HSE predicts that carbon on the oxygen site with added fluorine near the interface of a-SiO2 on a-InGaZnO4 (1.7 Å into the amorphous InGaZnO4 from interface 1) (remark: one site in one model; includes a wider rearrangement of the stack; an unsure charge correction; its depth differs with its charge; not checked against measurements) has an E_b(F) referenced to F interstitial 5.1 Å inside a-InGaZnO4, bound > 0, E_F = E_V of a-InGaZnO4 of 0.40 eV, a F binding energy relative to interstitial F 5.1 Å into a-InGaZnO4, positive if bound, E_F at midgap of a-InGaZnO4 of 0.40 eV and a F dissociation energy to interstitial F 5.1 Å into a-InGaZnO4, E_F at the CBM of a-InGaZnO4 of 0.40 eV.